r2SCAN on r2SCAN+rVV10 geometries predicts that a freestanding (210)-oriented brookite (Pbca) TiO2 film 4 cation layers thick (indexed in a 9.2 × 5.4 × 5.1 Å basis, double-sided H2O adsorption, 4 per side per 73 Å² cell) (remark: not checked against measurements; sensitive to the arrangement of H) has an absolute electrostatic potential energy difference between the vacuum regions on either side of the slab of 0.38 eV.

HSE06 on r2SCAN+rVV10 geometries gives a free-standing Hf0.5Zr0.5O2 slab (parent phase: antipolar orthorhombic Pbca, orientation: (100), cation layers: 6) (2 HCl adsorbed on each side of the slab per 27 Å² cell, Hf and Zr on alternating planes, indexed to a 10.0 × 5.2 × 5.1 Å bulk cell) (remark: not checked against measurements; sensitive to the arrangement of H) an absolute electrostatic potential energy difference between the vacuum regions on either side of the slab of 0.00 eV.

r2SCAN on r2SCAN+rVV10 geometries gives a free-standing (201) film of 8 cation layers cut from antipolar orthorhombic (Pbca) HfO2 (indexed on a 10.0 × 5.2 × 5.0 Å cell, with 3 H2O taken up on each face per 74 Å² cell) (remark: not checked against measurements; sensitive to the arrangement of H) an absolute electrostatic potential energy difference between the vacuum regions on either side of the slab of 0.37 eV.

LDA on r2SCAN+rVV10 geometries gives a free-standing (100) film of 6 cation layers cut from body-centred tetragonal (P42/mnm) GaN (Miller indices referred to a 5.5 × 5.5 × 3.2 Å cell, 2×1 surface cell, 4 H2O adsorbed per 35 Å² cell on each surface) (remark: not checked against measurements; sensitive to the arrangement of H) an absolute electrostatic potential energy difference between the vacuum regions on either side of the slab of 0.00 eV.

r2SCAN+rVV10 predicts that a free-standing ZrO2 slab (parent phase: antipolar orthorhombic Pbca, orientation: (100), cation layers: 7) (10.1 x 5.3 x 5.1 Å reference cell for hkl, uncovered surfaces) (remark: not checked against measurements) has an absolute electrostatic potential energy difference between the vacuum regions on either side of the slab of 0.18 eV.